r²SCAN run on Mg(ClO4)2 (C2/m) finished: density = 2.43 g/cm³, energy above competing phases = 86 meV/atom, cohesive energy = 2.98 eV/atom; vs experimental value: Mg(ClO4)2 (P21/c): density = 2.6 g/cm³ (anhydrous)
r2SCAN+D4 run on SiPH6I (Cmc21) finished: volume = 16.7 Å³ per atom
GGA-PBE run on CsCl-type TmTl (remark: 4f moments left out) finished: magnetic moment = 0.00 μB per atom
r2SCAN+rVV10 run on BiMgO2Cl (P21/m) finished: density = 5.67 g/cm³, energy above competing phases = 92 meV/atom, cohesive energy = 4.30 eV/atom